Compound; Symmetry; System; Functional; Remark; Largest single-site spin moment (m_max) [μB]
monoclinic Sr2RuZnO6; C2/m, No. 12; substitutional K on the Sr site (K_Sr), 1 in 8; PBEsol; -; 0.915
monoclinic Ac2MnNiO6; C2/m, No. 12; -; vdW-DF2; -; 2.819
triclinic Cs2Bi2O5; P1, No. 1; substitutional N on the O site (N_O) (site 5 of 5), 5% N; DD-r²SCANH; -; 0.449
rhombohedral Cs2Cu3HfF12; R-3m, No. 166; -; r²SCAN+rVV10; not the ground state; 0.797